DFT results

A C atom (bonded to O and 2 C; one of 2 alike) of intact adsorbed acetylacetone (enol) on amorphous Al2O3 with 7.2 OH per nm² (coverage 0.90 per nm²) was studied in r2SCAN ΔSCF on r2SCAN+rVV10 geometries (remark: not checked against measurements; one small patch, and a learned potential made the glass; the surface is metastable, as it has a lower form), where its initial-state part of the C 1s shift (relative to C bonded to O and 2 C in gaseous Hacac, C-O 1.25 Å, C-C 1.43 to 1.50 Å) equals 1.30 eV.
Within PBEsol ΔSCF on HSE06 geometries, a C atom (bonded to 1 C at 1.50 Å and 3 Si at 1.92 to 1.98 Å; bonded to the added C; 1.4 Å into the 4H-SiC from the interface) at C on Si's site (charge +1; spin moment 1 μB; 2.3 Å into the 4H-SiC from the interface) in a stack of SiO2-covered 4H-SiC(1-100) (remark: atoms' shifts narrowly missed their lab check; one small model of the interface) is found to have an initial-state term of the C 1s XPS chemical shift, measured from the mean peak position within the 4H-SiC of the defect-free model of 1.43 eV and a core-hole relaxation contribution to the C 1s chemical shift vs. the defect-free 4H-SiC interior average of -0.06 eV.
A C atom (in C2H6Al; bonded to 3 H and Al; C-Al 1.95 Å) of the adsorbed product of the step O-H* + AlMe3 → O-AlMe2* + CH4 on TiN(111) slab capped by a complete O plane in place of the next N plane, with one O–H bond per three capping O atoms (adsorbate coverage of 1.08 per nm²) was studied in r2SCAN ΔSCF on r2SCAN+rVV10 geometries (remark: not checked against measurements; an idealized termination; the product may have lower forms), where its initial-state part of the C 1s shift (relative to C bonded to 3 H and Al in gaseous AlMe3, after adding the adsorbate-free surface's work function) equals -1.09 eV.
A C atom (in C2H6N; bonded to 3 H and N, and to La of the surface; C-N 1.45 Å, C-surface La 3.11 Å) of the adsorbed product of the step Hf(NMe2)4 → Hf(NMe2)3* + NMe2* on bare hexagonal La2O3(0001) surface (adsorbate coverage of 0.83 per nm²) was studied in r2SCAN ΔSCF on r2SCAN+rVV10 geometries (remark: not checked against measurements; the product may have lower forms), where its initial-state component of the C 1s core-level shift (CLS) with respect to C bonded to 3 H and N in the free Hf(NMe2)4 molecule, averaged over the 8 such atoms equals 0.70 eV.
Within r2SCAN ΔSCF on r2SCAN+rVV10 geometries, a C atom (bonded to 3 H and C; 5.1 Å above the adsorbate-free surface's top heavy atom; one of 3 alike) of intact adsorbed Mo(NtBu)2(NMe2)2 on (2×2)-O/Ru(0001) (0.25 ML, hcp hollow) (adsorbate coverage of 0.57 per nm²) (remark: not checked against measurements) is found to have an initial-state part of the C 1s shift (relative to C bonded to 3 H and C in gaseous Mo(NtBu)2(NMe2)2, after adding the adsorbate-free surface's work function) of 1.86 eV.